Calculated properties

Compound & Case & Theory & Remark & Result \\
\hline
SiO$_2$ (amorphous, OH surface density 4.1/nm²) & etch step (*O)2SiF2 + HF(g) + iPrOH(g) → (*O)SiF3 + *OH + CH3(CH(CH3)(OH))(g) (HF breaking the Si-O back bond, with iPrOH as the proton's relay; once the site has reacted with 1 HF), attack on the 1.61 Å bond of the Si with pre-reaction bonds to F (1.57, 1.58 Å) and O (1.60, 1.61 Å), in a cell of 1.45 nm² & HSE06-D3(BJ)//r2SCAN+rVV10 with a CCSD(T) cluster correction & not checked against measurements; one patch of a glass that a learned potential made; one site of one small amorphous model; the surface is metastable, as it has a lower form & co-adsorption energy of both molecules before reaction (negative if bound) -1.39 eV; reaction energy (from the separated reactants to the separated products) -0.55 eV; reaction energy (from the separated reactants to the adsorbed products, before desorption) -1.23 eV; desorption energy of the gaseous product 0.67 eV \\
a-Si$_3$N$_4$ slab carrying 4.3 F and 4.3 NH per nm² of surface & etch step (*N)2SiF2 + HF(g) + HF(g) → (*N)SiF3 + *NH + HF(g) (HF breaking the Si-N back bond, with a second HF as the proton's relay; once the site has reacted with 1 HF), attack on the 1.72 Å bond of the Si with pre-reaction bonds to F (1.58, 1.58 Å) and N (1.72, 1.74 Å), in a cell of 1.16 nm² & RPBE//r2SCAN+rVV10 & not checked against measurements; one patch of a glass that a learned potential made; one site of one small amorphous model; the surface is metastable, as it has a lower form & co-adsorption energy of both molecules before reaction (negative if bound) -0.37 eV; reaction energy (from the separated reactants to the separated products, at the best site found) -1.19 eV \\
Si(100)-(2×1):H,OH in which every dimer carries one OH and one H and every OH sits on the same side of the row & etch step (*Si)2(*SiH)Si(OH) + HF(g) + HF(g) → (*Si)(*SiH)SiF(OH) + *SiH + HF(g) (HF breaking the Si-Si back bond, with a second HF as the proton's relay), 1.18 nm² surface cell & HSE06-D3(BJ)//r2SCAN+rVV10 & not checked against measurements & co-adsorption energy of both molecules before reaction (negative if bound) -1.37 eV; reaction energy (from the separated reactants to the separated products) -0.75 eV; reaction energy (from the separated reactants to the adsorbed products, before desorption) -0.98 eV; desorption energy of the gaseous product 0.23 eV \\